Calculated properties

Q: What does revTPSS give for the titanium cobalt platinum silicide Ti3CoPt2Si3 in P3m1 (-1% isotropic strain within the (0001) plane)?
A: The near-Fermi-level density of states (DOS, window half-width ≈ 0.2 eV) is 0.535 states/eV per atom.